PBEsol+DMFT at 600 K, paramagnetic run on tetragonal dicalcium manganate (I4/mmm, #139) finished: instantaneous local moment (DFT+DMFT) = 3.097 Bohr magnetons, long-lived local magnetic moment (DMFT) = 2.89 Bohr magnetons, DMFT gap in the paramagnetic phase = 1.6 eV
r2SCAN+DMFT at 600 K, paramagnetic run on Ruddlesden-Popper Sr2FeO4 finished: instantaneous local moment (DFT+DMFT) = 2.284 Bohr magnetons
PBEsol+DMFT at 600 K with no 4f levels on tetravalent Ce run on monoclinic CeCrN2 (P21/c, #14) finished: instantaneous local moment (DFT+DMFT) = 2.808 Bohr magnetons, long-lived local magnetic moment (DMFT) = 2.32 Bohr magnetons
r2SCAN+DMFT at 600 K, paramagnetic run on Ba4Mo3O10 (I4/mmm) finished: instantaneous local moment (DFT+DMFT) = 1.82 Bohr magnetons, long-lived local magnetic moment (DMFT) = 0.65 Bohr magnetons, DMFT gap in the paramagnetic phase = 0.0 eV
r2SCAN+DMFT at 600 K, paramagnetic run on Sr5Cu2O8 (I4/mmm) finished: instantaneous local moment (DFT+DMFT) = 0.787 Bohr magnetons, long-lived local magnetic moment (DMFT) = 0.01 Bohr magnetons, DMFT gap in the paramagnetic phase = 1.9 eV
PBEsol+DMFT at 600 K, paramagnetic run on CaNi4O8 (R-3m) finished: instantaneous local moment (DFT+DMFT) = 1.845 Bohr magnetons, long-lived local magnetic moment (DMFT) = 1.78 Bohr magnetons, DMFT gap in the paramagnetic phase = 0.8 eV
PBEsol+DMFT at 600 K, paramagnetic run on Bi2NiMnO6 (P21/c) finished: instantaneous local moment (DFT+DMFT) = 3.141 Bohr magnetons, long-lived local magnetic moment (DMFT) = 2.96 Bohr magnetons, DMFT gap in the paramagnetic phase = 2.3 eV
r2SCAN+DMFT at 600 K, paramagnetic run on pyrochlore In2Ir2O7 finished: instantaneous local moment (DFT+DMFT) = 1.391 Bohr magnetons, DMFT gap in the paramagnetic phase = 0.0 eV
r2SCAN+DMFT at 600 K, paramagnetic run on Ruddlesden-Popper Sr3Mo2O7 finished: instantaneous local moment (DFT+DMFT) = 1.823 Bohr magnetons, long-lived local magnetic moment (DMFT) = 0.76 Bohr magnetons, DMFT gap in the paramagnetic phase = 0.0 eV
PBEsol+DMFT at 600 K, paramagnetic run on orthorhombic Sr2YCu2GaO7 (Ima2, #46) finished: instantaneous local moment (DFT+DMFT) = 0.914 Bohr magnetons, long-lived local magnetic moment (DMFT) = 0.77 Bohr magnetons
PBEsol+DMFT at 600 K, paramagnetic run on cubic MnV2O4 finished: instantaneous local moment (DFT+DMFT) = 4.818 Bohr magnetons, long-lived local magnetic moment (DMFT) = 4.80 Bohr magnetons, DMFT gap in the paramagnetic phase = 0.8 eV